Cs$_{4}$Sn$_{3}$PbBr$_{12}$ in I4/m
functional: TPSS
remark: doubtful: it includes the strain energy of another functional's geometry
E$_{mix}$ (ref. CsPbBr$_{3}$ and CsSnBr$_{3}$, both P4/mbm): 1.026 meV/atom

La$_{2}$CoPdC in P4/mmm, Cd$_{Pd}$ center, 1/6 substitution
functional: DFT-r2SCAN
substitution energy E$_{sub}$: 0.9 eV